{"compound": "Tl6W2TeO18", "space_group": "P321", "method": "hybrid DFT (HSE06)", "calculated band gap [eV]": 1.95}
{"compound": "iron tungsten oxide Fe2W2O9", "space_group": "Cmmm", "method": "DFT (r2SCAN)", "energy of formation [eV/atom]": -1.98}
{"compound": "copper tantalum oxide Cu3Ta2O8", "space_group": "P-1", "method": "DFT (r2SCAN)", "shear modulus [GPa]": 57, "Young's modulus [GPa]": 149}
{"compound": "iron nickel phosphide FeNiP6", "space_group": "Pna2_1", "system": "(010) slab, non-spin-polarized", "method": "DFT (r2SCAN)", "surface energy [J/m2]": 0.96}
{"compound": "sodium silver gold oxide Na2AgAuO2", "space_group": "Fmmm", "system": "(100) slab", "method": "DFT (r2SCAN)", "ionization energy [eV]": 3.86}
{"compound": "BaPd3O4", "space_group": "Pm-3n", "method": "DFT (r2SCAN)", "volume [Å³/atom]": 13.3}
{"compound": "sodium platinum oxide Na3PtO4", "space_group": "P2/c", "system": "(010) slab", "method": "DFT (r2SCAN)", "ionization energy [eV]": 3.56}
{"compound": "hafnium bismuth nitride Hf2Bi2N", "space_group": "R-3m", "method": "vdW-DF-cx", "energy of formation [eV/atom]": -0.81}
{"compound": "zinc zirconium nitride ZnZr2N3", "space_group": "R3m", "method": "DFT (r2SCAN)", "bulk modulus [GPa]": 209}
{"compound": "samarium iron silicide SmFe2Si2", "space_group": "I4/mmm", "system": "(105) slab, non-spin-polarized", "method": "DFT (r2SCAN)", "work function [eV]": 3.53}
{"compound": "La4YON4", "space_group": "Cm", "system": "(31-1) surface", "method": "r2SCAN+rVV10", "surface energy [J/m2]": 1.22}
{"compound": "CrNb4V2SiO20", "space_group": "P2", "method": "r2SCAN+rVV10", "shear modulus [GPa]": 53, "Young's modulus [GPa]": 120}
{"compound": "CaSiF6 (calcium hexafluorosilicate)", "space_group": "R-3", "method": "DFT (r2SCAN)", "net moment [μB/atom]": 0.00}
{"compound": "lanthanum platinum silicide La2Pt6Si", "space_group": "R-3m", "system": "(10-17) slab", "method": "DFT-LDA", "surface energy [J/m2]": 1.57}
{"compound": "Cs4TiO4 (cesium orthotitanate)", "space_group": "P4_2/nmc", "method": "hybrid DFT (HSE06)", "calculated band gap [eV]": 4.77}
{"compound": "intermetallic TmMg2", "space_group": "I4/mmm", "method": "DFT (r2SCAN)", "remark": "4f moments left out", "net moment [μB/atom]": 0.05}
{"compound": "strontium lanthanum copper sulfide SrLaCuS3", "space_group": "Pnma", "method": "DFT (r2SCAN)", "density [g/cm³]": 4.79, "energy above competing phases [meV/atom]": 14, "cohesive energy [eV/atom]": 5.05}
{"compound": "Sr3ONF", "space_group": "P2_1/m", "method": "hybrid DFT (HSE06)", "net moment [μB/atom]": 0.00}
{"compound": "CuAuGa2S4", "space_group": "I-4", "method": "DFT (r2SCAN)", "density [g/cm³]": 5.53, "energy above competing phases [meV/atom]": 60, "cohesive energy [eV/atom]": 3.67}
{"compound": "intermetallic HfRe(310)", "space_group": "Pm-3m", "method": "DFT (r2SCAN)", "work function [eV]": 3.70}
{"compound": "Ti2RuIr2Ge2", "space_group": "R3m", "method": "DD-RSH-CAM with spin-orbit coupling", "calculated excess of the least direct gap over the band gap by DD-RSH-CAM [eV]": 0.35}
{"compound": "Sr29La2O32", "space_group": "I4/mmm", "method": "DFT (r2SCAN)", "density [g/cm³]": 5.03, "energy above competing phases [meV/atom]": 20, "cohesive energy [eV/atom]": 5.41}
{"compound": "Rb5SiO4(OH)", "space_group": "C2/m", "method": "DFT (r2SCAN)", "density [g/cm³]": 3.90, "energy above competing phases [meV/atom]": -9, "cohesive energy [eV/atom]": 4.05}
{"compound": "intermetallic TmPt4", "space_group": "Imma", "method": "DFT (r2SCAN)", "energy of formation [eV/atom]": -0.91}